{"compound": "InGaSeTe", "system": "2D sheet, bilayer, 0° twist, Te atop In", "method": "DFT-PBE", "calculated lowest direct bandgap [eV]": 1.099}
{"compound": "InGaS2", "system": "2D sheet, bilayer, one layer rotated by 180°, S at the hollow site", "method": "r²SCAN+D4", "calculated lowest direct bandgap [eV]": 1.903}
{"compound": "platinum ditelluride", "system": "2D sheet", "method": "HSE06@PBE", "calculated lowest direct bandgap [eV]": 1.614}
{"compound": "tungsten disulfide", "system": "2D sheet, bilayer, 180° twist, S on top of S", "method": "RPBE", "calculated lowest direct bandgap [eV]": 1.941}
{"compound": "bismuth selenide", "system": "2D sheet", "method": "PBE+D3", "calculated lowest direct bandgap [eV]": 1.287}
{"compound": "Sb2SeTe2", "system": "2D sheet, bilayer, twist angle 180°, Se above subsurface Te", "method": "HSE06@PBE", "calculated lowest direct bandgap [eV]": 0.679}
{"compound": "bismuth telluride", "system": "2D sheet, bilayer, 0° twist, Te atop Bi", "method": "RPBE+D3", "calculated lowest direct bandgap [eV]": 0.781}
{"compound": "WSeTe", "system": "2D sheet, 2L, θ = 180°, Se atop Te", "method": "DFT-r2SCAN", "calculated lowest direct bandgap [eV]": 0.849}
{"compound": "MoSTe", "system": "2D sheet, bilayer, 0° twist, Te atop S", "method": "DFT-HSE06", "calculated lowest direct bandgap [eV]": 0.807}
{"compound": "SiSSe", "system": "2D sheet, 2L, θ = 180°, Se atop Si", "method": "HSE06@PBE", "calculated lowest direct bandgap [eV]": 1.909}
{"compound": "Sb2Se2Te", "system": "2D sheet, bilayer, 180° twist, Se on top of Se", "method": "DFT-HSE06", "calculated lowest direct bandgap [eV]": 1.130}
{"compound": "lead bromide", "system": "2D sheet", "method": "HSE06@PBE", "calculated lowest direct bandgap [eV]": 4.029}